Simulation summary

Formula, Space group, System, Theory, Remark, Result
interface between bcc Mo(110) and C40-type TaSi2(0001), -, "listed from the bottom up, matched at 11:4 surface cells, strained by up to 2.2%, each crystal's close-packed rows turned from the last one's by 11°", PBEsol+SOC + Landauer transport, the same calculation in r2SCAN missed its lab check on sharp joins of pure metals; an idealized interface, "ASR (area-specific resistance) 2.40 fΩ m²; average electron reflection coefficient, incident from the bottom Mo 80.2 %; mean electron reflection probability for incidence from the upper TaSi2 31.7 %; Landauer G/A 0.2327 ×10¹⁵ S/m²"
amorphous InGaZnO4 (cooled at 270 K/ps), -, "In atom (neighbours O at 2.04, 2.09, 2.10, 2.18 and 2.33 Å; nearest metal Ga at 2.98 Å; 4.19 Å from the defect) at an O vacancy (charge +1; the missing O was bonded to 2 In and 1 Ga; nearest metals Ga at 2.0 Å, In at 2.3 Å, In at 2.6 Å, Zn at 2.8 Å and In at 3.1 Å)", HSE06 on r2SCAN geometries, not checked against measurements; a learned potential made the glass; this method's Ga and In couplings were 30 to 70% too small in two measured radicals; the isotropic part lacks core polarization; this form is never the stable one in HSE06, a_iso(¹¹⁵In) 159 MHz; ¹¹⁵In HFCC (smallest-magnitude principal component) 156 MHz; ¹¹⁵In hyperfine interaction along the principal axis of second-strongest coupling 157 MHz; principal ¹¹⁵In hyperfine coupling constant of greatest magnitude 163 MHz
a-SiCN:H with 21 at.% H (modeled as Si46N32C26H28), -, "reaction Si-N + HF → Si-F + H-N of one molecule with one Si-N bond, at one 1.79 Å bond picked as typical, with the attacked Si bonded to 3 N and 1 C, and the leaving N to 3 Si at angles of 116° and 120° to the bond", PBE0-D3(BJ) on r2SCAN+rVV10 geometries, the glass is a bond-switching model; this glass's gap and easiest reactions may be those of defects; the attacked bond doesn't fully break, calculated supercell band gap at Γ in the product state 4.66 eV
bare Ru(0001), -, "reaction Ru(tmm)(CO)3 → Ru(tmm)(CO)2* + CO* (Ru(tmm)(CO)3 = tricarbonyl(trimethylenemethane)ruthenium) at a full inhibitor layer of iodoethane (bound by EtI → C2H4* + I* + ½ H2; 2.5 per nm²), less one molecule per cell,, 1.57 nm² cell", optB88-vdW//r2SCAN+rVV10, "not checked against measurements; the inhibitors move aside, over an unknown barrier", "reaction energy before product desorption, relative to the separated reactants -2.57 eV"
gaseous Sn(GeH3)Cl3⁻, -, "doublet, anion of: trichloro(germyl)tin", ωB97X-D3(BJ), -, minimum Hirshfeld spin population on any Cl atom 0.06; highest chlorine atomic spin population (Hirshfeld) 0.17
isolated Cr⁰–Ir⁰ atom pair, -, "lowest electronic state found, relative to the separate atoms", scalar-relativistic PBE0, "not checked against measurements; lacks spin-orbit coupling, which matters here", V(r = 1 Å) 135.7 eV; V(r = 1.1 Å) 80.27 eV; V(r = 1.2 Å) 46.59 eV; V(r = 1.3 Å) 26.20 eV; V(r = 1.4 Å) 14.05 eV; V(r = 1.5 Å) 6.916 eV
"gaseous (1,3-cyclohexadiene)(methylcyclopentadienyl)iridium (Ir(MeCp)(chd))", -, "Ir atom (bonded to 9 C), isolated molecule", RPBE ΔSCF on r2SCAN+rVV10 geometries, "its lab check passed, but lacked some of these elements; less sure for a transition metal in a compound", core-level Ir 4f7/2 binding-energy shift (relative to Ir bonded to 6 O in gaseous Ir(acac)3) -0.54 eV
isolated Mo adatom on Rh(111) under 3% biaxial compressive strain, -, -, RPBE, not checked against measurements, Ea for hopping along the fast-diffusion direction 0.351 eV
Si, Fd-3m, "γ-line for a rigid shift of 1/2[110] on the (001) plane, between atomic planes 1.36 Å apart", LDA on r2SCAN geometries, not checked against measurements, "unstable stacking-fault energy, relaxed only along the normal 2508 mJ/m²"
freestanding 1T-SnSe2 monolayer with one Al adatom, -, -, rev-vdW-DF2, the same atoms are lower as another defect; such values missed their lab check, (+2/+1) double donor level above the valence band -0.79 eV; (+2/+1) double donor level below the conduction band 1.50 eV; (+2/+1) charge transition level relative to the vacuum level -6.96 eV
HfO2 (hafnium oxide), P21/c, "baddeleyite structure, axes a < b < c, β = 100°, in uniaxial strain normal to (100), lateral lattice held", r2SCAN, -, "lowest phonon frequency at 6% tensile strain (small-supercell wavevectors, translational modes excluded, negative if imaginary) 2.58 THz; lowest phonon frequency at 9% tensile strain (small-supercell wavevectors, translational modes excluded, negative if imaginary) 2.41 THz"
m-ZrO2(-111) surface hydroxylated with 4.5 bridge-bonded OH per nm², -, "reaction O-H* + BCl3 → O-BCl2* + HCl (first ligand exchange), 1.33 nm² cell", ωB97M-V//r2SCAN+rVV10, not checked against measurements, "E_ads before reaction (negative = bound) -2.42 eV; ΔE_rxn from the separated reactants to the separated products, at the most favourable site found -2.50 eV"
intermediate in the aqueous cleavage of the Si-Si bond of SiH2(OH)-SiH2CH3 (a cluster model of carbon-doped silicon) by OH⁻, -, "3 further explicit waters, etchant at 1 mol/L, associative path; at this point: adduct", B3LYP-D4/C-PCM, -, Si–Si distance to the leaving group 2.365 Å
wurtzite ZnO, P63mc, "N dopant on an O site, charge -1, atom: Zn with 1 N at 1.91 Å and 3 O at 2.01 to 2.02 Å, 1.9 Å from the defect", HSE06 ΔSCF on r2SCAN geometries, "such values missed their lab check, which had only other elements", Zn 2p core-level shift relative to the perfect crystal -1.06 eV
initially unpassivated InP(110) with hydrogen adsorbed to an areal density of 10.9 atoms/nm², -, "reaction 1/2 H2(g) → H(surface), 1.47 nm² cell", (RPA+rSE)@PBEsol//r2SCAN+rVV10, "r2SCAN+rVV10 missed its lab check on metals; a rebuilt layer, which a real surface needn't reach", "cumulative average reaction energy up to this coverage, starting from zero -0.02 eV"
GaN(10-10)-supported W_2 cluster (bare support), -, "lowest form found, unreacted with the surface", r2SCAN+rVV10, this method missed its lab check; rests on an intact structure that is metastable against reacting with the surface, "energy gain per atom on clustering of isolated adatoms (positive if clustering is favorable) 0.76 eV; adatom detachment energy (one atom, final state an isolated adatom) 1.52 eV; formation energy per atom with respect to bulk metal 3.40 eV; binding energy per atom relative to free atoms (positive = bound) 4.96 eV"